DFT results

TiS$_2$ in I4$_1$/amd, tetragonal, I$_{\mathrm{S}}$ defect, 1 in every 16 substituted by DFT-LDA (remark: doubtful: it includes the strain energy of another functional's geometry) -> substitution energy 0.05 eV
A15 Ti3Ir in Pm-3n, Al substituting for Ti, 1 in 24 by DFT (PBEsol) -> substitution energy -0.37 eV
GeSi3C3Sn in P1, P substituting for C (site 6 of 6), 1 in 12 by DFT-LDA (remark: doubtful: it includes the strain energy of another functional's geometry) -> substitution energy -0.08 eV
AlB2P3 in P63mc, Ge substituting for B (site 2 of 2), 1 in 16 by PET-MAD-S 1.6 (machine-learned potential) -> substitution energy 0.86 eV
InBP$_2$ in P3m1, trigonal, Ga$_{\mathrm{In}}$ defect (site 1 of 2), 1 in every 8 substituted by HSE06 hybrid DFT -> substitution energy -1.18 eV
CrMnAs in P4/nmm, V substituting for Mn, 1 in 8 by DFT (PBEsol) -> substitution energy -0.47 eV
AlGa$_3$P$_2$Sb$_2$ in Cmm2, orthorhombic, B$_{\mathrm{Ga}}$ defect (site 2 of 2), 1 in every 12 substituted by r2SCAN meta-GGA -> substitution energy 1.60 eV
Cu$_2$K$_2$GeS$_4$ in P2/c, monoclinic, Si$_{\mathrm{Ge}}$ defect, 1 in every 4 substituted by PET-OMat-S+D3(BJ) (machine-learned potential) -> substitution energy -1.03 eV
ZnPdSrGe$_2$ in I$\bar{4}$m2, tetragonal, Pt$_{\mathrm{Pd}}$ defect, 1 in every 5 substituted by r²SCAN+rVV10 -> substitution energy -0.14 eV
BiZnTi$_6$ in Pm$\bar{3}$, cubic, Sb$_{\mathrm{Bi}}$ defect, 1 in every 4 substituted by SG4 (remark: doubtful: it includes the strain energy of another functional's geometry) -> substitution energy -1.12 eV
thortveitite-type In$_2$Ge$_2$O$_7$, Zr$_{\mathrm{In}}$ defect, 1 in every 6 substituted by DFT-LDA (remark: doubtful: it includes the strain energy of another functional's geometry) -> substitution energy -4.84 eV
Ga$_2$InPAs$_2$ in Cm, monoclinic, S$_{\mathrm{As}}$ defect (next to 3 Ga and 1 In), 1 in every 12 substituted by HSE06 hybrid DFT (remark: doubtful) -> substitution energy 0.71 eV
IrGe$_4$ in P3$_1$21, trigonal, Ca$_{\mathrm{Ir}}$ defect, 1 in every 6 substituted by r2SCAN meta-GGA -> substitution energy 2.30 eV
AlPtHf in P$\bar{6}$2m, hexagonal, Co$_{\mathrm{Pt}}$ defect (next to 3 Al and 6 Hf), 1 in every 9 substituted by DFT-LDA (remark: doubtful: it includes the strain energy of another functional's geometry) -> substitution energy 1.23 eV
Pd$_2$Si in P31m, trigonal, Ga$_{\mathrm{Pd}}$ defect (11-fold site), 1 in every 18 substituted by DFT (PBEsol) -> substitution energy 1.15 eV
GaMnCa$_2$O$_5$ in Cm, monoclinic, N$_{\mathrm{O}}$ defect (next to 1 Ga), 1 in every 20 substituted by HSE06 hybrid DFT (remark: doubtful: it includes the strain energy of another functional's geometry) -> substitution energy 4.60 eV
Mo$_2$Sb$_3$ in C2/m, monoclinic, Cd$_{\mathrm{Sb}}$ defect (site 3 of 3), 1 in every 18 substituted by HSE06 hybrid DFT (remark: doubtful: it includes the strain energy of another functional's geometry) -> substitution energy 1.03 eV
Ta4MoSSe9 in Cm, As substituting for Se (site 9 of 9), 1 in 27 by HSE06+D3(BJ) -> substitution energy 1.62 eV
AgLuTe$_2$ in P$\bar{3}$m1, trigonal, I$_{\mathrm{Te}}$ defect, 1 in every 18 substituted by PET-OMAD-S+D3(BJ) (machine-learned potential) -> substitution energy -0.52 eV
BaSi4O9 in P-6c2, In substituting for Si (6-fold site), 1 in 8 by vdW-DF-cx -> substitution energy 5.86 eV
rock-salt InP, Ge$_{\mathrm{P}}$ defect, 1 in every 16 substituted by PET-OMAD-S (machine-learned potential) -> substitution energy 0.57 eV
ZnHg$_5$S$_3$Se$_3$ in P3m1, trigonal, P$_{\mathrm{Se}}$ defect (site 1 of 3), 1 in every 9 substituted by vdW-DF-cx (remark: doubtful: it includes the strain energy of another functional's geometry) -> substitution energy 0.89 eV
chalcopyrite GaCuTe$_2$, Zn$_{\mathrm{Ga}}$ defect, 1 in every 8 substituted by PET-MAD-S 1.6+D3(BJ) (machine-learned potential) -> substitution energy -0.07 eV
GaZnZr$_4$C$_2$ in P$\bar{6}$m2, hexagonal, Ta$_{\mathrm{Zr}}$ defect (site 1 of 2), 1 in every 16 substituted by MS-B86bl (remark: doubtful: it includes the strain energy of another functional's geometry) -> substitution energy 0.20 eV
Hg10SSeTe8 in #1, substitutional phosphorus on the tellurium site (PTe) (site 7 of 8), 1 in 16 by PET-OMat-S (machine-learned potential) -> substitution energy 0.88 eV
lithium niobite (NbLiO$_2$), Pt$_{\mathrm{Nb}}$ defect, 1 in every 8 substituted by MACE-MPA-0 (machine-learned potential) -> substitution energy 4.61 eV
Al$_{16}$Ir$_7$Ti$_6$ in Fm$\bar{3}$m, cubic, Ta$_{\mathrm{Ti}}$ defect, 1 in every 6 substituted by DFT (PBEsol) -> substitution energy 0.26 eV
MgAl2O4 in Cmcm, Ta substituting for Al, 1 in 12 by PET-OMat-S (machine-learned potential) -> substitution energy 4.22 eV
Cd5OS4 in I-4m2, P substituting for S (site 2 of 2), 1 in 12 by DFT (PBEsol) (remark: doubtful: it relaxed to a cell whose proportions differ from the given one's by over 8%) -> substitution energy 2.42 eV
Ag$_2$Rb$_2$SeTe in P$\bar{6}$m2, hexagonal, Pb$_{\mathrm{Ag}}$ defect (next to 3 Te), 1 in every 8 substituted by HSE06 hybrid DFT (remark: doubtful: it includes the strain energy of another functional's geometry) -> substitution energy 1.68 eV
Ga$_6$PAs$_5$ in Pm, monoclinic, Zn$_{\mathrm{Ga}}$ defect (site 3 of 6), 1 in every 12 substituted by WC (remark: doubtful: it includes the strain energy of another functional's geometry) -> substitution energy 0.65 eV
Sn$_2$Ge$_3$Si$_3$ in Amm2, orthorhombic, Pb$_{\mathrm{Sn}}$ defect, 1 in every 8 substituted by PET-OMat-S (machine-learned potential) -> substitution energy 0.69 eV